Task: estimate the ωB97M-V/SMD//B3LYP-D4 with 12 explicit outer waters result for the solution equilibrium Br^- + [Fe(H₂O)₆]^3+ <=> [FeBr(H₂O)₅]^2+ + H₂O with water as the solvent (remark: this method missed its lab check; the method's mean absolute error on like measurements is 1.8 log units).
Answer: log K for binding at 25 °C 0.0 and standard-state reaction Gibbs free energy (25 °C) 0.2 kJ/mol

Task: estimate the r2SCAN result for H at an interstitial site adjacent to an In vacancy in ZnGaInO₄ [No. 10] (q = -2 defect on the In lattice site with d(In–O) = 2.15–2.21 Å (×6), Ga/Zn row-ordered model) (remark: such values missed their lab check, which had only other elements).
Answer: initial-state chemical shift of the In 3d binding energy with respect to the defect-free host, averaged over 2 atoms located 2.9 Å from the center of the defect -0.53 eV, Zn 2p XPS binding energy shift from the pristine host (initial-state approximation, one atom 3.1 Å away from the defect center) -0.29 eV, In 3d XPS binding energy shift from the pristine host (initial-state approximation, one atom 3.2 Å away from the defect center) -0.82 eV, In 3d XPS binding energy shift from the pristine host (initial-state approximation, one atom 3.3 Å away from the defect center) -0.82 eV, In 3d XPS binding energy shift from the pristine host (initial-state approximation, one atom 3.6 Å away from the defect center) -0.97 eV and In 3d XPS binding energy shift from the pristine host (initial-state approximation, one atom 3.7 Å away from the defect center) -0.97 eV